First-principles data

Compound	Symmetry	Theory	Remark	K/μ	Longitudinal sound velocity v$_L$ [km s⁻¹]	Shear sound velocity [km s⁻¹]	Average speed of sound [km s⁻¹]	Debye temperature [K]	Minimal lattice thermal conductivity (k$_{min}$) [W m-1 K-1]
PtPdRhNi	I$\bar{4}$m2	DFT (r2SCAN)	metallic, and in good metals electrons carry most of the heat	2.36	5.00	2.60	2.91	361	0.98
suzukiite (VBaSi$_2$O$_7$)	-	r2SCAN+U	-	1.83	6.54	3.67	4.09	515	1.4
AuCoS$_2$	R$\bar{3}$m	DFT (r2SCAN)	-	2.40	4.80	2.48	2.78	323	0.83
PdCuTe$_4$	P2/m	DFT (r2SCAN)	metallic, and in good metals electrons carry most of the heat	2.48	3.52	1.80	2.02	207	0.47